crystal & space group & case & method & result \\
\hline
ordered W$_{0.5}$Mo$_{0.5}$S$_{2}$ & - & sheet, in-plane uniaxial ε = -1%, ⊥ shortest lattice translation & MS2 & ionization potential (IP) 6.01 eV \\
Pd$_{6}$ZrCaB & P4mm & - & PET-OMat-S (machine-learned potential) & single-crystal elastic constant C11 190.6 GPa; single-crystal elastic constant C12 99.37 GPa; single-crystal elastic constant C13 122.0 GPa; single-crystal elastic constant C33 167.1 GPa; single-crystal elastic constant C44 -4.26 GPa \\
ordered In$_{0.5}$Ga$_{0.5}$S & P-3m1 & - & PET-OMAD-S+D3(BJ) (machine-learned potential) & lowest optical-branch frequency at the BZ center (negative for an imaginary mode) 25.24 cm^-1 \\
TiNbCSi & R3m & - & DFT-PBEsol & V/N 13.3 Å^3/atom \\